Calculated properties

When a Zn atom (with a share of the trapped electrons; neighbours O at 1.94, 1.94 and 2.29 Å; nearest metal In at 2.72 Å; 2.82 Å from the defect) at an O vacancy holding one H (charge -1; as H on metal; the missing O was bonded to 4 In; nearest metals In at 1.7 Å, In at 2.4 Å, In at 2.5 Å, In at 2.5 Å and Zn at 2.8 Å) in amorphous In-Zn mixed oxide with a molar In-to-Zn ratio of 2:1 is calculated with HSE06 ΔSCF on r²SCAN geometries (remark: not checked against measurements; a learned potential made the glass; it may ionize in a larger cell; metals trap two of the electrons, and in HSE06 such forms are almost never as stable as charge +1; includes a lasting rearrangement of the glass; without the cell's charged background, about 0.2 eV higher per unit of positive charge), the Zn 2p BE shift vs. mean Zn BE of the defect-free film is 0.24 eV.
When a Zn atom (bonded to 5 O; 3.35 Å from the defect) at interstitial H (charge -1; as H on metal; nearest metals Ga at 1.5 Å, Ga at 2.7 Å, Ga at 2.8 Å, Ga at 3.2 Å and Zn at 3.4 Å) in amorphous Ga-Zn mixed oxide with a molar Ga-to-Zn ratio of 5:1 is calculated with HSE06 on r²SCAN geometries (remark: such values missed their lab check; a learned potential made the glass; usually not the lowest form at this charge), the ⁶⁷Zn NQCC (C_Q) is 19.7 MHz.
When H interstitial near the GeO2–Ge(110) interface (0.9 Å inside a-GeO2 from interface 2, O coordination number 1 (q = +1) and 1 (q = -1)) is calculated with hybrid DFT (HSE06) (remark: one site in one model; a metastable level; includes a wider rearrangement of the stack; the H stays a proton, with its electrons on the stack's own atoms; this method missed its lab check), the (0/-1) charge transition level above the Ge VBM is 0.37 eV, the E_CBM(Ge) − ε(0/-1) is 0.29 eV, the (0/-1) charge transition level above the VBM of amorphous GeO2 is 3.76 eV and the E_C − E_t (0/-1, a-GeO2) is 1.42 eV.
When Si on Hf's site next to Ta on Hf's site in monoclinic HfO2 (P21/c) (charge +1, atom: O with 1 Si at 1.70 Å and 3 Hf at 2.37 to 2.79 Å, 1.7 Å from the defect) is calculated with r²SCAN ΔSCF (remark: such values missed their lab check), the ΔE_B(O 1s) relative to the same site in the perfect lattice is 0.57 eV, the O 1s binding energy minus its site-averaged value in the defect-free lattice is 0.82 eV, the initial-state contribution to the O 1s core-level shift relative to the same site in the perfect crystal is 0.45 eV and the core-hole screening component of the oxygen 1s XPS chemical shift vs. the same crystallographic site in the defect-free crystal is 0.12 eV.